- aminated monoclinic HfO2(001) surface with 3.8 NH2 and 3.8 OH groups per nm² (all in bridging sites), reaction Ru(tmm)(CO)3 → Ru(tmm)(CO)2* + CO (Ru(tmm)(CO)3 = tricarbonyl(trimethylenemethane)ruthenium), 1.06 nm² surface unit cell, gas-phase pressure of 10 Pa: transition-state theory on HSE06-D3(BJ)//r2SCAN+rVV10 (remark: r2SCAN+rVV10 missed its lab check on sticking probabilities; a lower path may exist; a lower, reacted state exists; the slab has a lower form) Arrhenius activation energy of the reaction from the adsorbed state (250 °C) 1.64 eV, log10 of the rate constant of the reaction from the adsorbed state in s⁻¹ (250 °C) -2.1, log10 of the reverse rate constant in s⁻¹ (250 °C) 8.8, log10 of the reaction probability per collision (250 °C) -13.4
- alpha-cristobalite SiO2(101) with 4.9 surface NH2 sites/nm², reaction Ru(tmm)(CO)3 → Ru(tmm)(CO)2* + CO (Ru(tmm)(CO)3 = tricarbonyl(trimethylenemethane)ruthenium), slab cell with a surface area of 1.63 nm²: r2SCAN+rVV10 (remark: not checked against measurements; the slab has a lower form; the surface is metastable, as it has a lower form) reaction energy (from the separated reactants to the adsorbed products) 0.32 eV, reaction energy (from the separated reactants to the separated products) 0.48 eV, desorption energy of the gaseous product 0.16 eV
- a-Si3N4 surface at coverages of 4.3 nm⁻² for F and 4.3 nm⁻² for NH, reaction Mo(PhEt)2 → Mo(PhEt)* + PhEt (Mo(PhEt)2 = bis(ethylbenzene)molybdenum), 1.16 nm² surface unit cell, gas-phase pressure of 10 Pa: transition-state theory on optB88-vdW//r2SCAN+rVV10 (remark: r2SCAN+rVV10 missed its lab check on sticking probabilities; a lower path may exist; an upper limit; crowded by its periodic images; from a constrained structure, not a true saddle; its edge-sharing tetrahedra may be unusually reactive; one patch of a glass that a learned potential made; the slab has a lower form; with estimated vibrations) Arrhenius activation energy of the reaction from the adsorbed state (250 °C) 2.03 eV, log10 of the rate constant of the reaction from the adsorbed state in s⁻¹ (250 °C) -8.5
- W(110) (clean surface), reaction MoF6 → MoF5* + F* at a full inhibitor layer of butanal (bound by butanal → C4H7O* + ½ H2; 4.0 per nm²), slab cell with a surface area of 1.48 nm²: optB88-vdW//r2SCAN+rVV10 (remark: not checked against measurements) reaction energy (from the separated reactants to the adsorbed products) -1.39 eV
- molybdenum (110) surface with an ordered (2×1) oxygen adlayer in three-fold hollows at half-monolayer coverage, bis(ethylcyclopentadienyl)ruthenium adsorbed on a full inhibitor layer of aniline (bound by aniline → C6H6N* + ½ H2; 3.9 per nm²), less one molecule per cell,, slab cell with a surface area of 1.82 nm²: r2SCAN+rVV10 (remark: not checked against measurements) molecular adsorption energy (negative if bound) -0.81 eV
- Ru(0001) (clean surface), reaction Ru(EtCp)2 → C14H17Ru* + H* (by C-H scission; Ru(EtCp)2 = bis(ethylcyclopentadienyl)ruthenium) at a full inhibitor layer of imidazole (bound by imidazole → C3H3N2* + ½ H2; 4.4 per nm²), slab cell with a surface area of 1.57 nm²: r2SCAN+rVV10 (remark: not checked against measurements; the inhibitors move aside, over an unknown barrier) reaction energy (from the separated reactants to the adsorbed products) 0.99 eV
- TiN(100) (clean surface), reaction [C4H9S]* + WOCl4 → Cl* + [C4H9S]WOCl3 at a full inhibitor layer of butanethiol (bound by BuSH → C4H9S* + ½ H2; 5.6 per nm²), 1.78 nm² surface unit cell, gas-phase pressure of 10 Pa: transition-state theory on rev-vdW-DF2//r2SCAN+rVV10 (remark: not checked against measurements; from a constrained structure, not a true saddle; other bonds change too; the adsorbed precursor is ionized, so this holds only at about one per cell; the reference layer relaxed to a lower form; the top may be a constrained point on the way into the layer; with estimated vibrations) log10 of the net rate per site in s⁻¹, ignoring competing reactions (250 °C) -16.6, log10 of the net rate per site in s⁻¹, ignoring competing reactions (400 °C) -13.3, log10 of the net rate per site in s⁻¹, ignoring competing reactions (550 °C) -11.2
- Cu(111) (clean surface), reaction Ru(EtCp)2 → C14H17Ru* + H* (by C-H scission; Ru(EtCp)2 = bis(ethylcyclopentadienyl)ruthenium) at a full inhibitor layer of 1-hexene (bound by BuCHCH2 → C6H11* + ½ H2; 2.7 per nm²), slab cell with a surface area of 1.48 nm²: r2SCAN+rVV10 (remark: not checked against measurements) reaction energy (from the separated reactants to the adsorbed products) -0.03 eV